First-principles data

formula & symmetry & case & functional & remark & EA [eV] \\
\hline
monoclinic AuAlS$_2$ & #13 & (110)-oriented surface, 15.7 Å thin film & r2SCAN meta-GGA & - & 5.1 \\
orthorhombic Li$_2$TlCl$_3$ & #71 & (010)-oriented surface, 10.2 Å thin film & mBEEF & - & 2.6 \\
monoclinic B$_7$N$_4$P$_3$ & #8 & free-standing 2D crystal, 2 monolayers & r2SCAN+D3(BJ) & doubtful & 3.3 \\
cubic PbF$_3$ & #225 & (001)-oriented surface, 13.5 Å thin film & r2SCAN+rVV10+SOC & - & 6.2 \\
rhombohedral MgZn$_4$S$_4$Te & #160 & (11$\bar{2}$0)-oriented surface, 3.9 Å thin film & r2SCAN+rVV10+SOC & - & 2.9 \\
monoclinic Rb$_4$IrO$_4$ & #12 & (010)-oriented surface, 12.9 Å thin film & r2SCAN meta-GGA & - & 2.7 \\
tetragonal Cd$_5$Se$_4$Te & #82 & (100)-oriented surface, 4.9 Å thin film & r2SCAN+D3(BJ) & - & 4.1 \\
SrTiN2 & - & (100) film, about 10 Å thick & HISS+SOC & - & 1.3 \\
orthorhombic SrMgH$_4$ & #36 & (010)-oriented surface, 6.6 Å thin film & DFT (PBEsol) & - & 2.6 \\
hexagonal Rb$_3$OI & #194 & (11$\bar{2}$0)-oriented surface, 7.7 Å thin film & r2SCAN+D4 & - & 0.8 \\
orthorhombic Cu$_2$GeSTe$_2$ & #44 & (100)-oriented surface, 4.2 Å thin film & HSE06 hybrid DFT & doubtful: this k-mesh is coarse for a metal & 3.7 \\
monoclinic In$_4$AlP$_2$Sb$_3$ & #5 & (100)-oriented surface, 14.6 Å thin film & r2SCAN meta-GGA & - & 3.4 \\
Al2NP & Pmc21 & (110) surface, 12.0 Å film & r2SCAN+D3(BJ)-ATM & - & 3.5 \\
TlSe-type InGaTe$_2$ & #140 & (100)-oriented surface, 16.5 Å thin film & HISS & - & 4.9 \\
tetragonal Li$_2$ZnSiS$_4$ & #82 & (100)-oriented surface, 13.8 Å thin film & r2SCAN meta-GGA & - & 3.2 \\
Mg2Zn3S4Se & Cm & (010) surface, 7.8 Å film & HISS+SOC & - & 3.0 \\
triclinic NaPSe$_3$ & #2 & (100)-oriented surface, 11.8 Å thin film & SG4 & - & 4.1 \\
AgBO2 & C2/c & (001) surface, 5.7 Å film & r2SCAN+rVV10 & - & 3.9 \\
trigonal RbGaSbH & #156 & (11$\bar{2}$0)-oriented surface, 8.7 Å thin film & HSE06 hybrid DFT & - & 2.4 \\
monoclinic Ge$_2$STe & #11 & (100)-oriented surface, 17.3 Å thin film & DFT-LDA & - & 3.8 \\
monoclinic CsAuClF$_2$ & #12 & (100)-oriented surface, 9.4 Å thin film & r2SCAN meta-GGA & - & 4.8 \\
CdNiF$_4$ & - & slab model of the (010) surface, ~10 Å slab cut parallel to the {110} planes of the tetragonal parent structure & r2SCAN meta-GGA & - & 4.9 \\
monoclinic FrAlPo$_2$ & #15 & (100)-oriented surface, 11.2 Å thin film & r2SCAN meta-GGA & - & 2.6 \\
tetragonal Be$_2$Pr$_2$GeO$_7$ & #113 & (100)-oriented surface, 3.8 Å thin film & PBEsol+U+SOC & not the ground state & 2.0 \\